DFT results

Rh (space group Fm-3m), freestanding (100) thin film (t = 1.14 nm), 6 layers of atoms, upper face decorated with ordered fluorine adatoms at an areal density of 6.9 nm⁻² / r²SCAN / relaxed interlayer spacing (layers 1 and 2 from the top) 1.858 Å / relaxed interlayer spacing (layers 2 and 3 from the top) 1.894 Å / relaxed interlayer spacing (layers 3 and 4 from the top) 1.919 Å
MoSi<sub>2</sub> (space group I4/mmm), freestanding (110) thin film (t = 1.13 nm), 5 layers of atoms, upper face decorated with ordered fluorine adatoms at an areal density of 5.6 nm⁻² / r²SCAN / relaxed interlayer spacing (layers 1 and 2 from the top) 2.281 Å / relaxed interlayer spacing (layers 2 and 3 from the top) 2.266 Å / relaxed interlayer spacing (layers 3 and 4 from the top) 2.272 Å